When a surface O atom (bonded to 2 Hf, and to C of the adsorbate; 0.1 Å above the adsorbate-free surface's top heavy atom) beside intact adsorbed hexafluorobutadiene on bare monoclinic HfO2(-111) (coverage 0.76 per nm²) is calculated with r2SCAN+rVV10 (remark: at best metastable, as a reacted form is lower), the smallest bond length d(O–Hf) is 2.21 Å, the largest bond length d(O–Hf) is 2.23 Å and the r(O_surf–C_ads) is 1.35 Å.